Task: estimate the DFT-r2SCAN result for V6Ni16Si7 G-phase (remark: the magnetic order is undecided).
Answer: net spin moment 0.12 μB per atom

Q: What does DFT-r2SCAN give for CoV2Se4 [C2/m] (remark: the magnetic order is undecided)?
A: The net spin moment is 0.00 μB per atom.

Task: estimate the DFT-PBE result for NaVF6 [Fm-3m].
Answer: net spin moment 0.00 μB per atom

Q: What does r2SCAN+rVV10 give for Pa2O4S [R-3m]?
A: The net spin moment is 0.00 μB per atom.

Task: estimate the DFT-r2SCAN result for U2AsS [R-3m, No. 166].
Answer: net spin moment 1.35 μB per atom

Task: estimate the DFT-PBEsol result for Os2ReO6 [P42/mnm, No. 136].
Answer: net spin moment 0.00 μB per atom

Q: What does DFT-r2SCAN give for Li3ScSb2 [P-3m1]?
A: The net spin moment is 0.00 μB per atom.

Q: What does DFT-PBE give for Rb2BaCl4 [I-42d, No. 122]?
A: The net spin moment is 0.00 μB per atom.

Task: estimate the DFT-PBE result for Na2AuH3 [R-3m, No. 166].
Answer: net spin moment 0.00 μB per atom

Task: estimate the DFT-r2SCAN result for Mg2NiGa [F-43m, No. 216].
Answer: net spin moment 0.00 μB per atom

Task: estimate the r2SCAN+D4 result for ordered PNBr2.5Cl0.5 [P-1, No. 2].
Answer: net spin moment 0.00 μB per atom

Q: What does r2SCAN+rVV10 give for KC6F [P-6m2]?
A: The net spin moment is 0.00 μB per atom.